GGA-PBE predicts that orthorhombic CaAgSb (Pnma, orthorhombic) has a crystallographic density Dx of 5.89 g/cm3, an energy above the convex hull of competing phases of 8 meV atom⁻¹, a cohesive energy (E_coh) of 3.08 eV/atom and a DOS at the Fermi level of 0.015 per eV per atom.
GGA-PBE predicts that K6Te5 (R-3) has a crystallographic density Dx of 2.89 g/cm3, an energy above the convex hull of competing phases of 13 meV atom⁻¹ and a cohesive energy (E_coh) of 2.46 eV/atom.
r2SCAN meta-GGA predicts that CsRb2Mo3Re3As6 (Amm2) (no spin) has a crystallographic density Dx of 6.03 g/cm3 and a cohesive energy (E_coh) of 4.32 eV/atom.
r²SCAN+U predicts that monoclinic CoSiF8 (C2/m, monoclinic) has a crystallographic density Dx of 3.45 g/cm3 and an energy above the convex hull of competing phases of 60 meV atom⁻¹.
GGA-PBE gives orthorhombic UIrGe2 (Immm, orthorhombic) a crystallographic density Dx of 12.46 g/cm3, an energy above the convex hull of competing phases of 15 meV atom⁻¹, a cohesive energy (E_coh) of 5.71 eV/atom and a DOS at the Fermi level of 1.17 per eV per atom.
r2SCAN meta-GGA predicts that trigonal NaBiO2 (P-3m1, trigonal) has a crystallographic density Dx of 6.05 g/cm3, an energy above the convex hull of competing phases of 150 meV atom⁻¹ and a cohesive energy (E_coh) of 3.59 eV/atom.
r²SCAN+rVV10 predicts that Tl2SeBr6 (I4/m) has a crystallographic density Dx of 5.89 g/cm3, an energy above the convex hull of competing phases of -36 meV atom⁻¹ and a cohesive energy (E_coh) of 2.37 eV/atom.
r2SCAN meta-GGA predicts that orthorhombic Ti3Sn has a crystallographic density Dx of 6.12 g/cm3 and a DOS at the Fermi level of 0.84 per eV per atom. When Ti3Sn (P63/mmc) is measured, the density is 6 g/cm³.